a-HfO$_2$ with an OH site density of 6.7 sites/nm², reaction C2H5S2* → C2H4S + S* + H* at a full inhibitor layer of 1,2-ethanedithiol (bound by ethanedithiol + OH* → C2H5S2* + H2O; 3.3 per nm²), lateral cell area: 1.19 nm² by transition-state theory on ωB97M-V//r2SCAN+rVV10 (remark: r2SCAN+rVV10 missed its lab check on layers' densities and losses; one patch of a glass that a learned potential made; the loss may only thin the layer; with estimated vibrations) => log10 of the net turnover frequency in s⁻¹ at 150 °C, neglecting competing reactions -16.7, log10 of the net turnover frequency in s⁻¹ at 250 °C, neglecting competing reactions -10.9, log10 of the net turnover frequency in s⁻¹ at 350 °C, neglecting competing reactions -7.0, log10 of the net turnover frequency in s⁻¹ at 450 °C, neglecting competing reactions -4.1
clean (111) surface of copper, reaction RuCpEt(CO)2 → Ru(C5H5)Et(CO)* + CO* (RuCpEt(CO)2 = dicarbonyl(cyclopentadienyl)(ethyl)ruthenium) at a full inhibitor layer of aniline (bound by aniline → C6H6N* + ½ H2; 5.4 per nm²), 1.48 nm² slab cell, gas phase at 10 Pa by transition-state theory on r2SCAN+rVV10 (remark: not checked against measurements; a structure isn't fully relaxed; a surface atom is drawn up, over an unknown barrier; from a constrained structure, not a true saddle; its electronic state is in doubt; the final products' energy is unknown; with estimated vibrations) => log10 of the net turnover frequency in s⁻¹ at 150 °C, neglecting competing reactions -33.1, log10 of the net turnover frequency in s⁻¹ at 250 °C, neglecting competing reactions -27.2, log10 of the net turnover frequency in s⁻¹ at 350 °C, neglecting competing reactions -23.1
clean (110) surface of tungsten, reaction Hf(NMe2)4 → C8H23HfN4* + H* (by C-H scission; Hf(NMe2)4 = tetrakis(dimethylamido)hafnium) at a full inhibitor layer of tris(dimethylamino)(methyl)silane (bound by SiMe(NMe2)3 → SiC5H15N2* + C2H6N*; 1.3 per nm²), 1.48 nm² slab cell, gas phase at 10 Pa by transition-state theory on r2SCAN+rVV10 (remark: not checked against measurements; a product has no bond to the surface, and might desorb; an unconfirmed saddle; assumes that the H is carried off; the inhibitors move aside, over an unknown barrier; with estimated vibrations) => log10 of the net turnover frequency in s⁻¹ at 150 °C, neglecting competing reactions -15.7, log10 of the net turnover frequency in s⁻¹ at 250 °C, neglecting competing reactions -14.0, log10 of the net turnover frequency in s⁻¹ at 350 °C, neglecting competing reactions -12.8
amorphous Si3N4 with 4.3 NH2 and 4.3 NH per nm², reaction [C2H3O2]* + MoCp2H2 → H* + [C2H3O2]MoH(C5H5)2 (MoCp2H2 = bis(cyclopentadienyl)dihydridomolybdenum) at a full inhibitor layer of acetic acid (bound by AcOH + NH2* → C2H3O2* + NH3; 4.3 per nm²), less one molecule per cell,, 1.16 nm² cell, gas at 10 Pa by transition-state theory on rev-vdW-DF2//r2SCAN+rVV10 (remark: not checked against measurements; a higher saddle may lie on the way; an unconfirmed saddle; its edge-sharing tetrahedra may be unusually reactive; one patch of a glass that a learned potential made; the slab has a lower form; with estimated vibrations) => log10 of the net turnover frequency in s⁻¹ at 150 °C, neglecting competing reactions -29.8, log10 of the net turnover frequency in s⁻¹ at 250 °C, neglecting competing reactions -24.4, log10 of the net turnover frequency in s⁻¹ at 350 °C, neglecting competing reactions -20.7
clean (110) surface of molybdenum, reaction MoF6 → MoF4* + F* + F* at a full inhibitor layer of butanal (bound by butanal → C4H7O* + ½ H2; 5.9 per nm²), less one molecule per cell,, 1.54 nm² slab cell, gas phase at 10 Pa by transition-state theory on rev-vdW-DF2//r2SCAN+rVV10 (remark: not checked against measurements; from a constrained structure, not a true saddle; the adsorbed precursor is ionized, so this holds only at about one per cell; the inhibitors move aside, over an unknown barrier; the rate leaves out the wait in a deeper state, so may be far too fast; the top may be a constrained point on the way into the layer; with estimated vibrations) => log10 of the net turnover frequency in s⁻¹ at 250 °C, neglecting competing reactions 4.2, log10 of the net turnover frequency in s⁻¹ at 400 °C, neglecting competing reactions 3.1, log10 of the net turnover frequency in s⁻¹ at 550 °C, neglecting competing reactions 0.4
clean (0001) surface of ruthenium, reaction Hf(MeCp)2Me2 → C14H19Hf* + H* (by C-H scission; Hf(MeCp)2Me2 = dimethylbis(methylcyclopentadienyl)hafnium) at a full inhibitor layer of butanethiol (bound by BuSH → C4H9S* + ½ H2; 5.7 per nm²), less one molecule per cell,, 1.57 nm² slab cell, gas phase at 10 Pa by transition-state theory on rev-vdW-DF2//r2SCAN+rVV10 (remark: not checked against measurements; assumes that the H is carried off; with estimated vibrations) => log10 of the net turnover frequency in s⁻¹ at 150 °C, neglecting competing reactions -18.8, log10 of the net turnover frequency in s⁻¹ at 250 °C, neglecting competing reactions -15.9, log10 of the net turnover frequency in s⁻¹ at 350 °C, neglecting competing reactions -13.8
methylated amorphous SiO2 (a model of SiOCH), with 2.8 Si-CH3 and 1.4 OH per nm², reaction O-[C3H9Si]* + NiCp2 → O-Ni(C5H5)* + [C3H9Si]C5H5 (NiCp2 = bis(cyclopentadienyl)nickel) at a full inhibitor layer of (dimethylamino)trimethylsilane (bound by SiMe3(NMe2) + H* → SiC3H9* + C2H7N; 0.7 per nm²), 1.45 nm² cell, gas at 10 Pa by transition-state theory on r2SCAN+rVV10 (remark: not checked against measurements; an unconfirmed saddle; its electronic state is in doubt; one patch of a glass that a learned potential made; the separated products may be too high; the slab may have a lower form; with estimated vibrations) => log10 of the net turnover frequency in s⁻¹ at 150 °C, neglecting competing reactions -26.8, log10 of the net turnover frequency in s⁻¹ at 250 °C, neglecting competing reactions -21.7, log10 of the net turnover frequency in s⁻¹ at 350 °C, neglecting competing reactions -18.2
clean (111) surface of platinum, reaction Hf(NMe2)4 → Hf(NMe2)3* + NMe2* (Hf(NMe2)4 = tetrakis(dimethylamido)hafnium) at a full inhibitor layer of butanal (bound by butanal → C4H7O* + ½ H2; 5.4 per nm²), 1.67 nm² slab cell, gas phase at 10 Pa by transition-state theory on r2SCAN+rVV10 (remark: not checked against measurements; from a constrained structure, not a true saddle; the final products' energy is unknown; the reference layer relaxed to a lower form; with estimated vibrations) => log10 of the net turnover frequency in s⁻¹ at 150 °C, neglecting competing reactions -41.3, log10 of the net turnover frequency in s⁻¹ at 250 °C, neglecting competing reactions -34.8, log10 of the net turnover frequency in s⁻¹ at 350 °C, neglecting competing reactions -30.4